First-principles data

We ran r2SCAN on ZrMoN (P4/nmm) (remark: without LO-TO splitting) and found that its highest optical phonon frequency at Γ is 554 cm⁻¹.

We ran r2SCAN on Zr4PdAu (P4/mmm) (remark: without LO-TO splitting) and found that its highest optical phonon frequency at Γ is 226 cm⁻¹.

We ran SG4 on AlLiI4 (I-4, no. 82) (remark: doubtful: it relaxed to a cell whose proportions differ from the given one's by over 8%; without LO-TO splitting) and found that its highest optical phonon frequency at Γ is 338 cm⁻¹.

We ran SevenNet-l3i5 (machine-learned potential) on ZnNi2Sc3 (P4/mmm, no. 123) (remark: without LO-TO splitting) and found that its highest optical phonon frequency at Γ is 258 cm⁻¹.